Calculated properties

Ge1 O4 Si1 (I-4, #82) by mBJ -> theoretical bandgap 7.7 eV
Pt2 Rh1 (001) (I4<sub>1</sub>/amd, #141), film 11.6 angstroms in thickness by r2SCAN+rVV10 -> theoretical bandgap 0.0 eV
MnCoP6 (C2/m) by r2SCAN -> unit cell dimension a 10.99 Å, b lattice parameter 7.777 Å, unit cell dimension c 7.844 Å
Mg1 Ni1 Rh2 (100) (I-4m2, #119), film 7.5 angstroms in thickness by vdW-DF (remark: doubtful: it includes the strain energy of another functional's geometry) -> surface energy per unit area 1.7 J m-2